Computed values

Na (space group P63/mmc) | r²SCAN | Θ$_D$ (elastic): 169.2 K [measured: Debye temperature = 159 K (hcp, calorimetric, low-temperature limit)]
antiperovskite La$_3$InN (space group Pm-3m, #221) | GGA-PBE | calculated band gap: 0.00 eV
Al1 Ga1 In1 P3 (space group P3m1, #156) | rev-vdW-DF2 | mean atomic volume: 22.6 A^3/atom
antifluorite lithium selenide, +1.6% uniaxial strain parallel to [001] | GGA-PBEsol | D$_{calc}$: 2.906 g/cc | mean NN distance: 2.583 Å | smallest first-neighbour distance of selenium: 2.583 Å | longest Se bond length in the first coordination shell: 2.583 Å | mean transverse strain ε$_{trans}$: -0.337 % [measured: unstrained Li2Se (fluorite, Fm-3m): density = 2.83 g/cm³ (X-ray)]